Computed values

Crystal; Symmetry; Case; Method; Remark; ΔE_f [eV per atom]
orthorhombic GaAlNAs; Pmn21, #31; -; DFT-PBEsol; -; -0.5
orthorhombic Sr2ZnPBi; Cmc21, #36; -; WC; doubtful: it includes the strain energy of another functional's geometry; -0.8
hexagonal SrPt3Si2; P63/mmc, #194; -; DFT-HSE06; doubtful: it includes the strain energy of another functional's geometry; -0.9
YPdAu4; R3m; -; MS0; doubtful: it includes the strain energy of another functional's geometry; -0.6
LaZnSi; P63/mmc; -; DFT (LDA); doubtful: it includes the strain energy of another functional's geometry; -0.6
monoclinic gallium tantalate; C2/m, #12; -; DFT-HSE06; -; -2.5
orthorhombic Sc2ZrNiAu2Al3; Amm2, #38; -; DFT-PBEsol; -; -0.8
monoclinic Na2HgF4; C2/m, #12; -; DFT-HSE06; -; -2.2
SrCuBi; P63/mmc; -; DFT-HSE06; doubtful: it includes the strain energy of another functional's geometry; -0.7
triclinic HfZrTi2S8; P-1, #2; -; rVV10; -; -1.6
tetragonal LuAu4; I4/m, #87; -; r2SCAN+SOC; doubtful: it includes the strain energy of another functional's geometry; -0.6
K2HfH6; P-62m; -; DFT-HSE06; doubtful: it includes the strain energy of another functional's geometry; -0.4
Pb3Sn2S2Se3; R3m; -; DFT-r2SCAN; -; -0.6
monoclinic TiSnSe2Te2; P2/m, #10; ultrathin sheet, 1L; r2SCAN+D3(BJ); -; -0.5
orthorhombic BaPb4Te5; Immm, #71; -; DFT-PBEsol; -; -0.6
monoclinic Mg4Au6InHg; P2/m, #10; -; GAM; -; -0.2